La8Sn5Te (I-4, No. 82), neutral Sn monovacancy (site 2 of 2), 28-atom cell, chemical potentials of the pure elements by r2SCAN => defect formation energy 3.33 eV
Mo2S3Te (P2/m, No. 10) by rVV10 => average volume per atom 20.5 Å3/atom